Computed values

PET-MAD-S 1.6 (machine-learned potential) predicts that GaAl2NAs2 in P3m1, trigonal has a V/N of 18.4 Å³ per atom.